Simulation summary

| Formula | Space group | Functional | Result |
|---|---|---|---|
| Y2MnTe4 | Fd-3m, #227 | r2SCAN+rVV10 | mean Bader basin volume (Y) 16.3 Å³; mean Bader basin volume (Mn) 17.7 Å³; mean Bader basin volume (Te) 46.9 Å³ |
| Tl2OsCl6 | I4/mmm, #139 | r2SCAN+rVV10 | mean Bader basin volume (Tl) 28.9 Å³; mean Bader basin volume (Os) 13.4 Å³; mean Bader basin volume (Cl) 26.0 Å³ |
| Ni2B | Fm-3m, #225 | DFT (r2SCAN) | mean Bader basin volume (Ni) 10.2 Å³; mean Bader basin volume (B) 7.5 Å³ |
| SrTaNbIr2 | I-4m2 | DFT (r2SCAN) | mean Bader basin volume (Sr) 17.9 Å³; mean Bader basin volume (Ta) 16.5 Å³; mean Bader basin volume (Nb) 15.7 Å³; mean Bader basin volume (Ir) 28.2 Å³ |
| Rh2AuZn3 | P4/mmm, #123 | DFT (r2SCAN) | mean Bader basin volume (Rh) 16.4 Å³; mean Bader basin volume (Au) 19.1 Å³; mean Bader basin volume (Zn) 10.7 Å³ |
| ZrNi2B2 | Cmc21, #36 | DFT (r2SCAN) | mean Bader basin volume (Zr) 11.9 Å³; mean Bader basin volume (Ni) 11.0 Å³; mean Bader basin volume (B) 9.1 Å³ |
| Zr2CoRh | P21/m, #11 | DFT (r2SCAN) | mean Bader basin volume (Zr) 14.2 Å³; mean Bader basin volume (Co) 18.1 Å³; mean Bader basin volume (Rh) 22.1 Å³ |
| CsCuUTe3 | Cmcm, #63 | r2SCAN+rVV10 | mean Bader basin volume (Cs) 38.4 Å³; mean Bader basin volume (Cu) 16.4 Å³; mean Bader basin volume (U) 22.3 Å³; mean Bader basin volume (Te) 43.7 Å³ |
| Pd3AuZn4 | P4/mmm | DFT (r2SCAN) | mean Bader basin volume (Pd) 16.8 Å³; mean Bader basin volume (Au) 19.5 Å³; mean Bader basin volume (Zn) 11.3 Å³ |
| TiVSb | I4/mmm, #139 | DFT (r2SCAN) | mean Bader basin volume (Ti) 12.2 Å³; mean Bader basin volume (V) 13.2 Å³; mean Bader basin volume (Sb) 28.3 Å³ |
| K2CaCu6O2(AsO4)4 | C2, #5 | r2SCAN+U | mean Bader basin volume (K) 20.9 Å³; mean Bader basin volume (Ca) 12.3 Å³; mean Bader basin volume (Cu) 10.1 Å³; mean Bader basin volume (As) 7.7 Å³; mean Bader basin volume (O) 14.7 Å³ |
| Rb2TlPa3Se8 | Cm, #8 | r2SCAN+rVV10 | mean Bader basin volume (Rb) 29.3 Å³; mean Bader basin volume (Tl) 37.1 Å³; mean Bader basin volume (Pa) 21.1 Å³; mean Bader basin volume (Se) 39.2 Å³ |